First-principles data

Q: What does DFT (PBEsol) give for θ-CuAl2 (101)[010] STGB containing Mg substituted for Cu (1.08 solute atoms per nm²) (remark: not checked against measurements; a lower structure of the clean boundary exists)?
A: The segregation energy from the same sort of site in bulk CuAl2 (negative if bound) (most stable site) is -0.23 eV.